Computed values

4H-carborundum, Ru on the Si site, on the hexagonal site of Si, net spin 0 μB at charge 0 and 1 μB at charge -1 by DD-r2SCAN + one-dimensional multiphonon theory with HSE06 coupling (remark: such values missed their lab check badly, and real capture can be far faster) => direct non-radiative multiphonon capture cross-section for electrons at 300 K, defect initially in charge state 0 1.8e-15 cm²